| Formula | Symmetry | System | Theory | Conduction band minimum below the vacuum level [eV] |
|---|---|---|---|---|
| BeCN2 | No. 122 | (110) face, 13.6 Å film | BEEF-vdW | 2.39 |
| SnAg2BeS4 | No. 121 | (100) face, 7.9 Å film | mBEEF | 4.62 |